Q: What does r2SCAN+rVV10 give for silver platinum selenide (Ag17Pt4Se11) in P-3 (spin polarisation off)?
A: The E_form is -0.17 eV per atom.

Task: estimate the r2SCAN+rVV10 result for NaScGeS4 in Pnma.
Answer: E_form -1.33 eV per atom